low-density amorphous InGaZnO₄ (4.75 g/cm³), Ga atom (bonded to 4 O at 1.81 to 1.88 Å) (the higher in coupling of 2 such), melt-quench model no. 1, without defects | LAK on r2SCAN geometries (remark: such values missed their lab check; a learned potential made the glass) | gallium-71 quadrupolar coupling C_Q 17.4 MHz
a-Ga₂O₃, Ga atom (with a share of the trapped electrons; neighbours O at 1.92, 1.98, 2.00 and 2.05 Å; nearest metal Ga at 2.63 Å; 1.58 Å from the defect) at an O vacancy (charge 0; the missing O was bonded to 3 Ga; nearest metals Ga at 1.5 Å, Ga at 1.6 Å, Ga at 2.5 Å, Ga at 3.3 Å and Ga at 3.3 Å) | r2SCAN (remark: such values missed their lab check; a learned potential made the glass) | gallium-71 quadrupolar coupling C_Q -13.9 MHz | asymmetry ηQ of the quadrupole coupling tensor 0.69